## gaseous HfF(NMe2)3⁺, doublet, cation of: tris(dimethylamido)fluorohafnium
ωB97X-D3(BJ) results
minimum Hirshfeld spin population on a single dimethylamido ligand: 0.07
highest dimethylamido-group spin population (Hirshfeld): 0.89

## gaseous SiBr(NMe2)2, name: bromobis(dimethylamido)silicon
ωB97X-D3(BJ) results
minimum Hirshfeld spin population on a single dimethylamido ligand: 0.09
highest dimethylamido-group spin population (Hirshfeld): 0.14